r²SCAN predicts that interstitial H in the near-interface region of the HfO2/GaN(0001) system (2.4 Å into the GaN from interface 2, the N face, (000-1), of GaN against HfO2, bonded to 1 N at charge +1, bonded to 3 Ga at charge -1, Fermi level at the VBM of GaN, against H2 molecules) (remark: one site in one model; not checked against measurements) has a formation energy of the defect with charge q = 0 of 2.75 eV and a formation energy of the defect with charge q = -1 of 3.70 eV.

RPBE//rev-vdW-DF2 predicts that the reaction SiCH3* → CH3* + Si* on Ni-terminated δ-Ni2Si(100) (axes b < a < c) precovered with 2.9 PF3 per nm² (1.05 nm² surface supercell) has an activation barrier relative to the adsorbed reactant of 1.25 eV, an E_a of the reverse step, with the products adsorbed apart as the reference of 0.67 eV and a transition-state destabilization relative to the clean surface, both energies referenced to the gas (positive = less stable) of 0.52 eV.

B3LYP-D4/C-PCM gives the third transition state of NH3 attack on the silicon nitride model cluster Si(NH2)3-NH2 in aqueous solution (Si–N cleavage pathway) (3 further explicit waters, etchant at 1 mol/L, associative path; at this point: H transfer) a Si–N distance to the leaving group of 2.064 Å and an abs(ν_imag) of 965 1/cm.

r²SCAN gives ruthenium (Fm-3m) ([110] tensile deformation with full transverse and shear relaxation) (remark: not checked against measurements; approximate; only a few wavevectors were tested) a critical true stress σ_c (phonon instability occurs first) of 20.3 GPa and a critical engineering tensile strain ε_c for the first lattice instability of 4.8 %.

r²SCAN predicts that a nearest-neighbor V_{Be}–V_{Be} pair in bromellite (beryllium oxide) (most stable geometry for each charge state) (remark: the spin is unsure; not checked against measurements) has a charge-state -1 relaxation volume, Fermi level pinned to the valence band edge of 3.8 Å3, a relaxation volume (charge state -1, electron reservoir at the CBM) of -4.2 Å3, a slope of defect formation energy vs. (001) biaxial tensile strain, charge state -1, Fermi level at VBM of -137 meV/%, a dE_f/dε for uniaxial stress ∥ [100] (ε > 0 in tension, q = -1, E_F = E_VBM, min. over orientations) of -61 meV/% and a maximum strain derivative of the defect formation energy over orientations, uniaxial tension along [100], charge state -1, Fermi level at the VBM of -47 meV/%.

DD-PBE0 on HSE06 geometries gives the point defect Bi_{Zr} in monoclinic zirconia (P2_1/c) (charge 0, spin 1/2, about C1 symmetry, nucleus: Zr with 7 O at 2.05 to 2.28 Å, 3.95 Å from the atom with the most spin) (remark: this charge is never the stable one; the isotropic part lacks core polarization) a ⁹¹Zr dipolar hyperfine term T (A∥ = a_iso + 2T) of -1.33 MHz.

optB86b-vdW on r²SCAN geometries gives antimony diffusion by exchange with a vacancy in Ta2AlC (P6_3/mmc) (substituting for Al, as a complex with a vacant Al site) (remark: not checked against measurements) a solute–vacancy binding energy (positive = attractive) of 0.45 eV.

rev-vdW-DF2 gives Cu_4 on clean GaAs(110) (minimum-energy configuration found, non-reacted with the surface) (remark: the same calculation in r2SCAN+rVV10 missed its lab check; an atom lies within the surface; includes a change of depth between the clusters; the intact adatom is only metastable; rests on an intact structure that is metastable against reacting with the surface) a single-atom removal energy, referenced to an isolated adatom on the surface of 1.13 eV.

RPBE on r²SCAN geometries predicts that zinc diffusion by exchange with a vacancy in titanium diboride (P6/mmm) (substituting for Ti, as a complex with a vacant Ti site) (remark: not checked against measurements; an upper bound; activation energies built on it missed their lab check) has an in-plane migration barrier, (001) plane of 4.87 eV, an upper-bound activation energy for migration in three dimensions of 8.31 eV and a peak energy of the highest impurity–vacancy exchange step, measured from the most strongly bound impurity–vacancy pair of 0.55 eV.

r²SCAN+rVV10 gives Lu-doped polar orthorhombic ZrO2 (Pca2₁) with Lu on 6.25% of cation sites and charge-compensating vacancies on 1.56% of O sites (on a (001) polar-phase template at 0% epitaxial strain, in its own energetically favored orientation, one Zr30Lu2O63 quasirandom configuration) (remark: not checked against measurements) a computed band gap (counting any defect levels) of 3.7 eV.

r²SCAN predicts that an O atom (bonded to 3 In and 1 Ga at 1.97 to 2.29 Å) in amorphous indium gallium oxide with an atomic In:Ga ratio of 3:1 (no defects, quench #7) (remark: such values missed their lab check; a learned potential made the glass) has a ¹⁷O quadrupolar coupling constant C_Q of 2.74 MHz and a quadrupole asymmetry parameter η of 0.55.

r²SCAN on r²SCAN+rVV10 geometries predicts that the reaction Si-CH3 + HBr → Si-Br + CH4 of one molecule with one Si-CH3 bond in amorphous hydrogenated silicon carbide (a-SiC:H) containing 42 at.% hydrogen (Si40C44H60 model) (single 1.88 Å bond chosen for low E_TS, 4 C around the attacked Si, 3 H and 1 Si around the leaving C, whose other bonds make 106°, 108° and 120° with this one) (remark: the same calculation in r2SCAN+rVV10 missed its lab check on reaction energies; the glass is a bond-switching model) has a reaction energy (relative to the gas-phase molecule and pristine glass, by-product in the gas phase, negative if exothermic) of -1.21 eV.

PBEsol ΔSCF on r²SCAN+rVV10 geometries predicts that a C atom (bonded to 3 H and N; one of 2 alike) of intact adsorbed SiH3(NMe2) on adsorbate-free Al (111) facet (adsorbed at a surface density of 0.91 × 10¹⁴ per cm²) (remark: not checked against measurements; the hole is probably overscreened in this small cell) has a core-level C 1s binding-energy shift (relative to C bonded to 3 H and N in gaseous SiH3(NMe2), after adding the adsorbate-free surface's work function) of -1.04 eV.

LAK with a full core hole on r²SCAN geometries predicts that an O atom (neighbours Ga at 1.81 Å (which has 4 O), Zn at 1.99 Å (4 O), In at 2.17 Å (5 O); 2.47 Å from the defect) at an O vacancy (charge +2; the missing O was bonded to 2 In, 1 Ga and 1 Zn; nearest metals Zn at 2.3 Å, In at 2.5 Å, In at 2.7 Å, Ga at 2.9 Å and In at 3.1 Å) in amorphous multicomponent oxide with In, Ga and Zn cations in a mole ratio of 3:1:1 (remark: such values missed their lab check; a learned potential made the glass) has an O K-edge onset energy relative to that of the same atom in the defect-free cell of -0.15 eV and a shift of the intensity-weighted mean energy of the O K-edge absorption vs. the same atom with the defect absent of -0.12 eV.

RPBE//rev-vdW-DF2 gives the reaction CuCl* → Cu* + Cl* on Al-terminated θ-CuAl2(001) precovered with 6.2 C2H5 per nm² (1.46 nm² cell) (remark: the layer has a lower arrangement that the search missed; the surface itself rearranges; any barrier to entering the layer is left out) an apparent activation energy relative to the gas-phase reactant of -0.74 eV.

r²SCAN+rVV10 + transition-state theory with a kT/h prefactor gives a regular Al-O bond near the interface of Al2O3 on Ge(001) (0.9 Å into the amorphous Al2O3 from interface 1, the upper (001) face of Ge against Al2O3, total charge 0, reaction: Al-O + HF → Al-F + H-O) (remark: one path at one site in one model; a route with other bond changes is lower; not checked against measurements) a base-10 logarithm of the zero-point-corrected forward rate in s⁻¹ at 125 °C of 1.1 and a base-10 logarithm of the zero-point-corrected forward rate in s⁻¹ at 400 °C of 6.2.